| Compound | Symmetry | Theory | Result |
|---|---|---|---|
| Sr3RhGa3 | C2/m | r2SCAN | average Bader charge of Sr 1.28 e; average Bader charge of Rh -1.19 e; average Bader charge of Ga -0.89 e |
| orthorhombic ZrNb$_{2}$C$_{2}$ | Immm, #71 | r2SCAN | average Bader charge of Zr 1.65 e; average Bader charge of Nb 1.21 e; average Bader charge of C -2.03 e |
| monoclinic CsSn$_{5}$Cl$_{11}$ | C2/m, #12 | r2SCAN+rVV10 | average Bader charge of Cs 0.88 e; average Bader charge of Sn 1.33 e; average Bader charge of Cl -0.69 e |
| tetragonal Mn$_{2}$RhS$_{4}$ | P4$_{1}$22, #91 | r2SCAN | average Bader charge of Mn 1.28 e; average Bader charge of Rh 0.65 e; average Bader charge of S -0.80 e |
| tetragonal SrCa$_{2}$Mg$_{3}$ | P4/mmm, #123 | r2SCAN | average Bader charge of Sr 1.14 e; average Bader charge of Ca 1.20 e; average Bader charge of Mg -1.18 e |
| C16H12CdCl2N4O2 | C2/c | r2SCAN+rVV10 | average Bader charge of Cd 1.24 e; average Bader charge of C 0.38 e; average Bader charge of O -1.24 e; average Bader charge of N -1.35 e; average Bader charge of H 0.17 e; average Bader charge of Cl -0.67 e |
| triclinic Bi$_{14}$CrO$_{24}$ | P1, #1 | r2SCAN | average Bader charge of Bi 1.92 e; average Bader charge of Cr 2.15 e; average Bader charge of O -1.21 e |
| rhombohedral CsGeBr3 | R3m | r2SCAN+rVV10 | average Bader charge of Cs 0.87 e; average Bader charge of Ge 0.97 e; average Bader charge of Br -0.62 e |
| orthorhombic Zr$_{7}$As$_{2}$P$_{2}$ | Imm2, #44 | r2SCAN | average Bader charge of Zr 1.08 e; average Bader charge of As -1.78 e; average Bader charge of P -2.01 e |
| TiAu6Al2 | Fmmm | r2SCAN | average Bader charge of Ti 1.61 e; average Bader charge of Au -0.90 e; average Bader charge of Al 1.90 e |
| triclinic Ga$_{27}$As$_{26}$N | P1, #1 | r2SCAN | average Bader charge of Ga 0.79 e; average Bader charge of As -0.77 e; average Bader charge of N -1.51 e |
| trigonal MgAg$_{3}$Zn$_{8}$ | P3m1, #156 | r2SCAN | average Bader charge of Mg 1.60 e; average Bader charge of Ag -0.22 e; average Bader charge of Zn -0.12 e |